First-principles data

| Formula | System | Functional | Remark | Thermochemical threshold energy at 0 K [eV] |
|---|---|---|---|---|
| the gas-phase dissociative ionization e⁻ + MgCl(OtBu) → Mg(OtBu) + Cl⁺ + 2 e⁻ | - | r2SCAN-D4//ωB97X-D3(BJ) | not checked against measurements | 17.75 |
| gas-phase dissociative ionization e⁻ + HMe-amd → CH3NHCNCH3 + CH3⁺ + 2 e⁻ | parent molecule: N,N'-dimethylacetamidine | B2GP-PLYP-D3(BJ)//ωB97X-D3(BJ) | this method's mean absolute error is over its lab check's limit | 13.45 |
| the gas-phase dissociative ionization e⁻ + SiCl2(NHtBu) → SiCl(NHtBu) + Cl⁺ + 2 e⁻ | - | ωB97M-V//ωB97X-D3(BJ) | not checked against measurements | 15.57 |
| gas-phase reaction e + SeBr(NH2) → NH2⁺ + SeBr + 2e | - | r2SCAN-D4//ωB97X-D3(BJ) | not checked against measurements | 13.50 |
| CHBrI⁺ + F + 2e⁻ channel in electron ionization of gaseous CHFBrI | - | CCSD(T)//ωB97X-D3(BJ) | - | 12.37 |
| reaction ReO2F3(g) + e⁻ → ReO2F2⁻(g) + F(g) | - | ωB97M-V//ωB97X-D3(BJ) | not checked against measurements | 1.24 |
| dissociative ionization of gaseous TiCl3(OAc) into TiCl2(OAc) + Cl⁺ + 2 e⁻ by electron impact | - | B2GP-PLYP-D3(BJ)//ωB97X-D3(BJ) | not checked against measurements | 16.29 |
| electron-impact ion-pair formation from gas-phase NFCl giving NF⁺ and Cl⁻ | - | B2GP-PLYP-D3(BJ)//ωB97X-D3(BJ) | not checked against measurements | 10.65 |
| gas-phase ion-pair formation e⁻ + SiMe3Br → SiMe3⁺ + Br⁻ + e⁻ | - | B2GP-PLYP-D3(BJ)//ωB97X-D3(BJ) | not checked against measurements | 7.22 |
| gas-phase dissociative ionization e⁻ + SiCl2(SMe) → SiCl2 + SMe⁺ + 2 e⁻ | - | CCSD(T)//ωB97X-D3(BJ) | not checked against measurements | 11.10 |
| the gas-phase ion-pair formation e⁻ + AlH(OSiH3) → Al(OSiH3)⁺ + H⁻ + e⁻ | - | B2GP-PLYP-D3(BJ)//ωB97X-D3(BJ) | not checked against measurements | 9.68 |
| the gas-phase dissociative ionization e⁻ + SnMe3(iPr) → SnMe3 + iPr⁺ + 2 e⁻ | - | PBE0-D3(BJ)//ωB97X-D3(BJ) | not checked against measurements | 9.88 |
| gas-phase dissociative electron attachment e⁻ + HfMeCl3 → HfCl3⁻ + CH3 | - | B2GP-PLYP-D3(BJ)//ωB97X-D3(BJ) | not checked against measurements | 2.03 |
| gas-phase EI fragmentation CHF=CH + e⁻ → [C2H2]⁺ + F + 2e⁻ | parent molecule: 2-fluorovinyl radical | B2GP-PLYP-D3(BJ)//ωB97X-D3(BJ) | not checked against measurements | 13.11 |
| reaction CHF2CHF(g) + e⁻ → CHF2CF⁻(g) + H(g) | parent molecule: 1,2,2-trifluoroethyl radical | CCSD(T)//ωB97X-D3(BJ) | not checked against measurements | 2.58 |
| gas-phase reaction e + SiH3OO → SiH3⁺ + O2 + 2e | parent molecule: silylperoxyl radical | r2SCAN-D4//ωB97X-D3(BJ) | not checked against measurements | 10.15 |
| reaction MgH(NH2)(g) + e⁻ → Mg(NH2)⁻(g) + H(g) | - | ωB97M-V//ωB97X-D3(BJ) | not checked against measurements | 2.02 |
| reaction SbHF2(g) + e⁻ → SbHF⁻(g) + F(g) | - | PBE0-D3(BJ)//ωB97X-D3(BJ) | not checked against measurements | 3.16 |
| the gas-phase ion-pair formation e⁻ + CH2CN → CN⁻ + CH2⁺ + e⁻ | parent molecule: cyanomethyl radical | B2GP-PLYP-D3(BJ)//ωB97X-D3(BJ) | not checked against measurements | 12.26 |
| neutral loss of CO on electron ionization of gaseous RhBr(CO)3 (products: RhBr(CO)2⁺ + CO + 2 e⁻) | - | ωB97M-V//ωB97X-D3(BJ) | not checked against measurements | 10.37 |
| gas-phase dissociative electron attachment e⁻ + tBuCHO → (CH3)2CCHO + CH3⁻ | parent molecule: 2,2-dimethylpropanal | B2GP-PLYP-D3(BJ)//ωB97X-D3(BJ) | not checked against measurements | 3.15 |
| gas-phase dissociative electron attachment e⁻ + SbH2Et → SbHEt + H⁻ | - | r2SCAN-D4//ωB97X-D3(BJ) | not checked against measurements | 2.06 |
| the gas-phase dissociative ionization e⁻ + WO2(OH) → WO(OH) + O⁺ + 2 e⁻ | - | CCSD(T)//ωB97X-D3(BJ) | not checked against measurements; a large triples correction | 20.71 |
| dissociative ionization of gaseous TiH2 into TiH + H⁺ + 2 e⁻ by electron impact | - | B2GP-PLYP-D3(BJ)//ωB97X-D3(BJ) | not checked against measurements | 16.23 |
| gas-phase ion-pair formation e⁻ + SnH3(tBu) → SnH3⁻ + tBu⁺ + e⁻ | - | CCSD(T)//ωB97X-D3(BJ) | not checked against measurements | 7.51 |
| neutral loss of OH on electron ionization of gaseous B2(OH)4 (products: HOBB(OH)2⁺ + OH + 2 e⁻) | parent molecule: tetrahydroxydiboron | PBE0-D3(BJ)//ωB97X-D3(BJ) | not checked against measurements; a structure keeps a stray imaginary mode | 12.40 |
| fragmentation of an isolated Hf(SiCl3)Cl3 molecule into HfCl3⁻ and SiCl3 upon electron attachment | - | r2SCAN-D4//ωB97X-D3(BJ) | not checked against measurements | 1.48 |
| gas-phase ion-pair formation e⁻ + YH(OEt)2 → YH(OEt)⁺ + OEt⁻ + e⁻ | - | r2SCAN-D4//ωB97X-D3(BJ) | not checked against measurements | 8.82 |
| gas-phase dissociative ionization e⁻ + InMeF2 → InMeF + F⁺ + 2 e⁻ | - | ωB97M-V//ωB97X-D3(BJ) | not checked against measurements | 22.22 |
| gas-phase dissociative ionization e⁻ + SiMe3(OEt) → SiMe3⁺ + OEt + 2 e⁻ | - | CCSD(T)//ωB97X-D3(BJ) | not checked against measurements; a structure keeps a stray imaginary mode | 11.37 |
| the gas-phase dissociative electron attachment e⁻ + MgF(NH2) → Mg(NH2)⁻ + F | - | B2GP-PLYP-D3(BJ)//ωB97X-D3(BJ) | not checked against measurements | 5.08 |
| electron-impact ion-pair formation from gas-phase SiH2ClI giving SiH2Cl⁺ and I⁻ | - | PBE0-D3(BJ)//ωB97X-D3(BJ) | not checked against measurements | 8.14 |